Simulation summary

| formula | symmetry | case | functional | result |
|---|---|---|---|---|
| Pt7Cu5 | P4mm | Ni substituting for Pt (site 4 of 7), 7.14% Ni | r²SCAN-L | electronic DOS in a window of about ±0.4 eV centered on the Fermi energy 0.980 states/eV per atom; spin polarization near EF -9.86 %; net spin magnetic moment per cell 2.202 Bohr magnetons; maximum local spin moment 0.784 Bohr magnetons |
| GaAlPd₅Mg | Fmm2 | - | DFT (r2SCAN) | electronic DOS in a window of about ±0.4 eV centered on the Fermi energy 0.335 states/eV per atom; mixing enthalpy with respect to I4/mmm MgPd₅Al₂ and I4/mmm MgPd₅Ga₂ 0.327 meV per atom |
| Ga₃Pt₄HfCa₂ | P4̄m2 | neutral Pt monovacancy (site 1 of 3), 30-atom host supercell | HISS | electronic DOS in a window of about ±0.4 eV centered on the Fermi energy 0.413 states/eV per atom |
| Hf₃Si | I4̄ | - | DFT (r2SCAN) | electronic DOS in a window of about ±0.4 eV centered on the Fermi energy 0.805 states/eV per atom |
| NiScMg | P4/mmm | neutral Ni monovacancy, 24-atom host supercell | hybrid DFT (HSE06) | electronic DOS in a window of about ±0.4 eV centered on the Fermi energy 0.484 states/eV per atom |
| GaIr₄Y₄ | C2/m | neutral Y monovacancy (6-fold site), 27-atom host supercell | DFT (PBEsol) | electronic DOS in a window of about ±0.4 eV centered on the Fermi energy 0.606 states/eV per atom |
| Ni₅Ti₅Ge₆ | Pm | - | DFT (PBEsol) | electronic DOS in a window of about ±0.4 eV centered on the Fermi energy 0.686 states/eV per atom |
| rock-salt ZrC | Fm-3m | Mn substituting for Zr, 1 in 16 | r²SCAN+rVV10 | electronic DOS in a window of about ±0.4 eV centered on the Fermi energy 0.141 states/eV per atom; spin polarization near EF 4.56 %; net spin magnetic moment per cell 2.821 Bohr magnetons; maximum local spin moment 3.115 Bohr magnetons |
| Ba3Fe2InO9 | P-3m1 | Cu substituting for Fe, 1 in 4 | DFT (PBEsol) | electronic DOS in a window of about ±0.4 eV centered on the Fermi energy 0.333 states/eV per atom; spin polarization near EF -5.31 %; net spin magnetic moment per cell 9.403 Bohr magnetons; maximum local spin moment 2.367 Bohr magnetons |
| Co₃V₂ | P2₁/m | - | DFT (r2SCAN) | electronic DOS in a window of about ±0.4 eV centered on the Fermi energy 1.128 states/eV per atom |
| RuCr₂ | Fd3̄m | neutral Ru monovacancy, 24-atom host supercell | WC | electronic DOS in a window of about ±0.4 eV centered on the Fermi energy 0.906 states/eV per atom |
| AuPd₃Ca₂ | R3̄m | neutral antisite Ca on the Au sublattice, 24-atom host supercell | DFT (PBEsol) | electronic DOS in a window of about ±0.4 eV centered on the Fermi energy 0.420 states/eV per atom |
| AlIn₃Pd₄ | R3 | - | r²SCAN+SOC | electronic DOS in a window of about ±0.4 eV centered on the Fermi energy 0.286 states/eV per atom |
| ScNb2Rh9 | P4/mmm | neutral Nb-on-Rh antisite (site 4 of 4), 48-atom cell | DFT (PBEsol) | electronic DOS in a window of about ±0.4 eV centered on the Fermi energy 0.752 states/eV per atom |
| Ti2Cu2Al11Ga | C2/m | middle pair | HISS | electronic DOS in a window of about ±0.4 eV centered on the Fermi energy 0.230 states/eV per atom |
| V₂MgO₄ | Imma | S replacing O (next to 2 Mg and 2 V), 1 of 16 replaced | DFT (PBEsol) | electronic DOS in a window of about ±0.4 eV centered on the Fermi energy 0.464 states/eV per atom; spin polarization near EF 86.35 %; net spin magnetic moment per cell 16 Bohr magnetons; maximum local spin moment 1.793 Bohr magnetons |